DFT results

compound  system  theory  remark  result
F_i defect in amorphous In-Zn oxide, cation ratio In:Zn = 2:1  site occupied as fluoride at defect charge -1, Zn cations 2.01, 2.08 and 2.29 Å from F, electron chemical potential at the CBM, ½F2 reference state  r²SCAN  a learned potential made the glass; not checked against measurements; one site in one model  formation energy in charge state -1 -2.74 eV
elementary step SiH3SiH2SiH2* → SiH3SiH2* + SiH2* over silicon-terminated ZrSi2(021) indexed with c < a < b  -  optB88-vdW//rev-vdW-DF2  the same calculation in rev-vdW-DF2 missed its lab check  transition-state energy relative to the adsorbed reactant 0.72 eV
amorphous In-Ga-Zn oxide (In:Ga:Zn = 1:1:2)  O atom (neighbours Zn at 1.88 Å (which has 3 O), Zn at 2.09 Å (4 O), In at 2.13 Å (5 O), In at 2.26 Å (6 O); 2.23 Å from the defect) at an O vacancy (charge +2; the missing O was bonded to 1 Ga and 2 Zn; nearest metals Zn at 1.9 Å, Zn at 2.1 Å, Ga at 2.6 Å, Ga at 3.1 Å and Zn at 3.2 Å), 1 eV broadening, energy scale calibrated to ZnO's measured peak  r²SCAN with a full core hole  not checked against measurements; a learned potential made the glass  oxygen K-edge photoabsorption cross section at peak 1 of 3 1.08 Mb; σ_abs at O K-edge peak 2 of 3 0.53 Mb; maximum cross-section of the 3rd of 3 peaks in the O K-edge absorption spectrum 0.80 Mb
α-quartz O2Si  interstitial fluorine atom (F_i), charge 0, spin 1/2, about C1 symmetry, nucleus: Si with 1 F at 1.62 Å and 4 O at 1.62 to 2.04 Å, 2.04 Å from the atom with the most spin  r²SCAN on HSE06 geometries  the isotropic part lacks core polarization  A_iso(²⁹Si) 10.2 MHz; ²⁹Si anisotropic hyperfine parameter b (with A∥ = a + 2b) -0.51 MHz